Computed values

When the (0001) surface of Co2Ni (space group P-3m1) (18.0 Å film) is calculated with r2SCAN, the net magnetic moment is 1.43 μB per atom.
We ran LDA on an isolated sheet of CrTiCl6 (space group No. 5) (1 ML) and found that its net magnetic moment is 0.50 μB per atom.